| crystal | system | method | remark | solute-induced increase in specific grain boundary resistance [fΩ m²] | resistance-area product [fΩ m²] | average electron reflection coefficient [%] | area-normalized Landauer conductance [×10¹⁵ S/m²] |
|---|---|---|---|---|---|---|---|
| hcp Ru (10-12)[1-210] symmetrical tilt grain boundary containing F | occupying Ru lattice sites, 2.92 solutes per nm² | PBEsol + Landauer transport | the same calculation in r2SCAN missed its lab check on pure metals' clean boundaries | 0.137 | 0.680 | 54.1 | 0.7951 |